Computed values

| Formula | Symmetry | System | Functional | Remark | Substitution energy [eV] |
|---|---|---|---|---|---|
| Sn2GeSi | Pm | Sb substituting for Sn (site 4 of 6), 1 in 12 | vdW-DF3-opt1 | doubtful: it includes the strain energy of another functional's geometry | 0.54 |
| BaPd$_2$P | I4$_1$/amd | Au-on-Pd substitution, 1 in 16 | r2SCAN+SOC | doubtful: it includes the strain energy of another functional's geometry | 0.04 |
| Mg$_3$ZnO$_4$ | Imm2 | Ga-on-Zn substitution, 1 in 4 | r2SCAN-L | doubtful: it includes the strain energy of another functional's geometry | 1.06 |
| NbRuCoAg | Pmmm | Fe-on-Co substitution, 1 in 8 | GGA-PBEsol | - | 0.15 |